Simulation summary

Within r2SCAN on r2SCAN+rVV10 geometries, the reaction Si-CH3 + H2O → Si-OH + CH4 of one molecule with one Si-CH3 bond in a-SiCN:H with 39 at.% H (modeled as Si36N22C28H54) (single typical site: bond length 1.87 Å, Si under attack with 1 H and 3 C neighbors, departing C with 3 H and 1 Si neighbors at 105°, 113° and 114° to the bond) (remark: not checked against measurements; the glass is a bond-switching model) is found to have an energy of the molecule beside the bond before it reacts (relative to the free gas and the empty glass) of -0.28 eV. The reaction Si-C + H2O → Si-OH + H-C of one molecule with one Si-C bond in hydrogenated amorphous silicon carbide (SiC:H) with 42% H (modelled as Si40C44H60) (at one 1.86 Å bond picked as typical, with the attacked Si bonded to 1 H and 3 C, and the leaving C to 4 Si at angles of 95°, 104° and 109° to the bond) was studied in r2SCAN+rVV10 (remark: not checked against measurements; the glass is a bond-switching model), where its energy of the molecule beside the bond before it reacts (relative to the free gas and the empty glass) equals -0.29 eV. The reaction Hf-O + H2O → Hf-OH + H-O of one molecule with one Hf-O bond in a-HfSiO4 (one representative bond, d(Hf–O) = 2.07 Å, forming ∠Hf–O–Hf = 98° and 138°, attacked Hf bound to 6 O, leaving O to 3 Hf) was studied in rev-vdW-DF2 on r2SCAN+rVV10 geometries (remark: not checked against measurements; a learned potential made the glass; other bonds change too; the search is unsure in glasses with a metal), where its energy of the molecule beside the bond before it reacts (relative to the free gas and the empty glass) equals -1.07 eV. Within rev-vdW-DF2 on r2SCAN+rVV10 geometries, the reaction B-O + HF → B-F + H-O of one molecule with one B-O bond in boron-doped amorphous silica (4 B per 15 Si, Si30B8O72 supercell) (one scissile bond (1.37 Å, chosen for a low TS), attacked B center bound to 3 O, leaving-group O to 1 B and 1 Si at 124° to the scissile bond) (remark: not checked against measurements; the glass is a bond-switching model) is found to have an energy of the molecule beside the bond before it reacts (relative to the free gas and the empty glass) of -0.48 eV. Within rev-vdW-DF2 on r2SCAN+rVV10 geometries, the reaction B-C + H2 → B-H + H-C of one molecule with one B-C bond in amorphous SiBCN network in which 8% of the atoms are hydrogen (simulation cell Si28B24N54C8H10) (attack on B (linked to 2 N, 1 C) with C leaving (linked to 1 B, 3 Si, at 102°/110°/132° to the breaking bond), for one representative linkage of 1.61 Å) (remark: not checked against measurements; the glass is a bond-switching model; this glass's gap and easiest reactions may be those of defects) is found to have an energy of the molecule beside the bond before it reacts (relative to the free gas and the empty glass) of -0.19 eV. Within r2SCAN+rVV10, the reaction Si-Si + NH3 → Si-NH2 + H-Si of one molecule with one Si-Si bond in hydrogenated amorphous silicon, with 10% H (modelled as H12Si108) (at one 2.36 Å bond picked as typical, with the attacked Si bonded to 4 Si, and the leaving Si to 4 Si at angles of 88°, 102° and 111° to the bond) (remark: not checked against measurements; a learned potential made the glass; other bonds change too; some cells of the glass have a lower form) is found to have an energy of the molecule beside the bond before it reacts (relative to the free gas and the empty glass) of 1.30 eV. The reaction Si-O + HCl → Si-Cl + H-O of one molecule with one Si-O bond in silicon oxycarbide (amorphous, 9 at% C, 0 at% H, model formula Si42C10O64) (single site chosen for a low-energy transition state: bond length 1.7 Å, Si under attack with 3 O and 1 C neighbors, departing O with 2 Si neighbors and a bond angle of 125°) was studied in r2SCAN on r2SCAN+rVV10 geometries (remark: not checked against measurements; the glass is a bond-switching model), where its energy of the molecule beside the bond before it reacts (relative to the free gas and the empty glass) equals -0.23 eV. Within PBE0-D3(BJ) on r2SCAN+rVV10 geometries, the reaction Si-O + H2O → Si-OH + H-O of one molecule with one Si-O bond in a-Si2N2O (single site chosen for a low-energy transition state: bond length 1.63 Å, Si under attack with 3 O and 1 N neighbors, departing O with 2 Si neighbors and a bond angle of 120°) (remark: not checked against measurements; a learned potential made the glass) is found to have an energy of the molecule beside the bond before it reacts (relative to the free gas and the empty glass) of -0.58 eV.